Computed values

With DFT-r2SCAN, we obtain for Cd3Cu3P4 (P-42m) (at 6 GPa) a theoretical electronic band gap of 0.00 eV.

Calculations on tetragonal NbP (niobium phosphide) (I41md) (ε_biax = +1.5% in the (100) plane) with DFT-PBEsol yield a lowest zone-centre optic mode frequency (negative when imaginary) of 181.9 cm^-1.

With PET-OMAD-S+D3(BJ) (machine-learned potential), we obtain for trigonal HfZrSnS6 (P3m1) (ε_biax = -1% in the (0001) plane) a strain energy per atom of 2.092 meV atom⁻¹ and a direction-averaged in-plane stress σip (positive for tension) of -1.675 GPa.

With WC, we obtain for orthorhombic dinickel germanide (ε_biax = -3% in the (100) plane) a DOS within ~0.4 eV of EF of 0.432 states/eV per atom, a strain energy per atom of 19.68 meV atom⁻¹ and a direction-averaged in-plane stress σip (positive for tension) of -8.307 GPa.